First-principles data

Compound & Case & Method & Remark & Harmonic wavenumber [cm-1] \\
\hline
bare Co(0001) & band of the symmetric Co-Mo stretch of Mo bonded to three Cl, five Co and O (mixed with the motion of the slab's own bonds; one mode per cell) at the reacting site after the step MoOCl4 → MoOCl3* + Cl*, 0.8 nm² cell & PBEsol & such values missed their lab check in r2SCAN+rVV10; the product may have lower forms; less sure, as it couples to atoms that were held & 343 \\
pristine Ru(0001) & band of the in-plane vibration of H bonded to three Ru (the lower in wavenumber of 2 such; one mode per cell) at the reacting site after the step C5H5* → C5H4* + H* (earlier: Cp is adsorbed alone), A_cell = 1.0 nm² & PBEsol & such values missed their lab check in r2SCAN+rVV10; the product may have lower forms & 762 \\